Simulation summary

formula & system & method & remark & result \\
\hline
AlEt3 adsorbed on bare monoclinic HfO2(001) & coverage 0.95 per nm², reacted: split into AlC4H10 (on Hf and O) and C2H5 (on Hf), 1 Al-C bond opened & r2SCAN+rVV10 & not checked against measurements; counts from the monomer, though the vapour can be largely dimers; the surface is metastable, as it has a lower form; other products may be lower & E$_{ads}$ for reactive adsorption from the gas phase (negative if exothermic) -3.77 eV \\
alpha-cristobalite SiO$_{2}$ (101) surface carrying 4.9 × 10¹⁴ single silanols/cm² & band of the bend of OH bonded to Hf and Si (one mode per cell) at the reacting site after the step O-HfCl3* + iPrOH → O-HfCl2(OiPr)* + HCl (earlier: HfCl4 binds at O-H and loses Cl as HCl), simulation cell of 1.6 nm² & DFT-PBEsol & not checked against measurements; another conformer than in r2SCAN+rVV10; the product may have lower forms; rough, from few k-points & IR intensity per cell summed over both in-plane directions 120 km/mol \\